DFT results

We ran r²SCAN+rVV10 on an O atom (bonded to H and C, and to Ir of the surface) of intact adsorbed EtOH on pristine Ir(111) (adsorbed at a surface density of 0.98 × 10¹⁴ per cm²) and found that its O–H bond length is 0.97 Å, its O–C bond length is 1.46 Å, its length of the O-Ir bond to the substrate is 2.24 Å and its height relative to the topmost heavy atom of the surface before adsorption is 2.3 Å.
When an isolated pair of neutral Ar and Ta atoms (lowest electronic state found, positive if the Ta end is positive) is calculated with scalar-relativistic r²SCAN, the dipole moment μ at an interatomic distance of 0.7 Å is -0.60 D, the dipole moment μ at an interatomic distance of 0.8 Å is 0.27 D, the dipole moment μ at an interatomic distance of 0.9 Å is 0.63 D, the dipole moment μ at an interatomic distance of 1 Å is -1.37 D, the dipole moment μ at an interatomic distance of 1.1 Å is -0.77 D and the dipole moment μ at an interatomic distance of 1.2 Å is -0.13 D.
When an inhibitor layer of pinacolborane (bound by HBpin + H* → BC6H12O2* + H2) on amorphous Si3N4 with 4.3 NH2 and 4.3 NH per nm² (1.16 nm² cell) is calculated with ωB97M-V//r²SCAN+rVV10 (remark: r2SCAN+rVV10 missed its lab check on layers' densities and losses; one patch of a glass that a learned potential made; the slab has a lower form), the ΔE_rxn per added molecule, 0 → 0.9 nm⁻² is -1.27 eV, the ΔE_rxn per added molecule, 0.9 → 1.7 nm⁻² is -1.29 eV and the ΔE_rxn per added molecule, 1.7 → 2.6 nm⁻² is -0.95 eV.
When RuO(acac)(ads) → RuO(ads) + acac(ads) on Ru(0001) (acac: acetylacetonate) is calculated with RPBE//rev-vdW-DF2 (remark: close to its periodic image, so may depend on the cell's size; the barrier may be too low, as DFT didn't follow the whole path), the barrier height from the adsorbed reactant to the transition state is 0.94 eV.
When the N-for-O substitution in amorphous In-Zn oxide with 1 In to every 5 Zn (on O site, pre-defect bond distances to Zn/In/In = 1.94/2.09/2.25 Å) is calculated with DFT-HSE06 (remark: a learned potential made the glass; not checked against measurements, and a related check on crystals missed; a single hole may be bound too weakly; one site in one model; may include the glass's own relaxation), the donor ionization energy (+/0) is -0.13 eV, the (0/−) defect level below the bottom of the conduction band is 0.73 eV, the (+/0) defect level above the top of the valence band is 2.25 eV and the acceptor ionization energy (0/−) is 1.39 eV.
When the reaction Ti(CH3)2Cp2(g) + 7 AlH3(N(CH3)3)(g) → Al3Ti(s) + 2 AlCp(g) + 2 AlH2(CH3)(g) + 7 N(CH3)3(g) + 17/2 H2(g) is calculated with CCSD(T) with measured sublimation enthalpies and rev-vdW-DF2's formation energy of the solid, the change in enthalpy on reaction, ΔH, at 298 K is 4.40 eV.
We ran DD-r²SCAN on Mn_Ga in InGaZnO4 (IGZO) (space group #10) (ordered cation arrangement, most stable geometry at each charge q) (remark: not checked against measurements) and found that its (+/0) defect level above the top of the valence band is 1.40 eV, its pressure derivative of the (+1/0) level position above the valence-band maximum is 0 meV/GPa and its rate of change with pressure of E_C − E_T for the (+1/0) level is 23 meV/GPa.
When the gas-phase dissociative electron attachment e⁻ + GeFCl3 → GeCl3 + F⁻ is calculated with ωB97M-V//ωB97X-D3(BJ) (remark: not checked against measurements), the thermochemical threshold E_th(0 K) is 1.73 eV.
We ran scalar-relativistic r²SCAN on a pair of neutral B and Tc atoms in vacuum (pair energy minus the sum of the isolated-atom energies, lowest state found) (remark: not checked against measurements) and found that its potential energy of interaction with the atoms 0.4 Å apart is 869.0 eV, its potential energy of interaction with the atoms 0.45 Å apart is 626.3 eV, its potential energy of interaction with the atoms 0.5 Å apart is 462.7 eV and its potential energy of interaction with the atoms 0.6 Å apart is 266.2 eV.
We ran DFT-r2SCAN on an O atom (bonded to 1 In and 2 Ga; 2.67 Å from the defect) at an O vacancy holding one H (charge +1; as H on metal; the missing O was bonded to 3 Ga; nearest metals Ga at 1.8 Å, Ga at 1.8 Å, Ga at 2.2 Å, Ga at 3.5 Å and Ga at 3.9 Å) in amorphous In-Ga oxide (In:Ga = 1:5) (remark: such values missed their lab check; a learned potential made the glass) and found that its ¹⁷O C_Q is 5.68 MHz and its EFG asymmetry parameter η is 0.77.
We ran LAK on r²SCAN geometries on an In atom (neighbours O at 2.09, 2.10, 2.16, 2.17 and 2.18 Å; nearest metal Zn at 2.94 Å; 3.63 Å from the defect) at interstitial H (charge 0; as H on metal; nearest metals Zn at 1.7 Å, In at 2.5 Å, In at 2.7 Å, Zn at 2.9 Å and In at 3.1 Å) in amorphous In-Ga-Zn-O (In:Ga:Zn = 4:1:1) (remark: a learned potential made the glass; the structure isn't a minimum in HSE06; this form is never the stable one in HSE06) and found that its integrated s spin density within the atom's PAW sphere is -0.002 electrons, its p component of the local spin magnetization in the PAW sphere is -0.001 electrons and its n_d↑ − n_d↓ in the atom's PAW sphere is 0.000 electrons.
When a free-standing (001) slab of monoclinic (P21/c) ZrO2 with 6 cation layers (1 NH3(ads) per side per cell, cell area 27 Å²) is calculated with LDA on r²SCAN+rVV10 geometries (remark: not checked against measurements), the surface formation energy (mean of both faces, relative to the crystal and free NH3 at 0 K) is 0.67 J/m², the formation energy relative to monoclinic P21/c bulk and gas-phase NH3 at 0 K is 187.1 meV per cation and the energy of adsorption on the initially bare film, per NH3 (negative when energetically favoured) is -1.959 eV.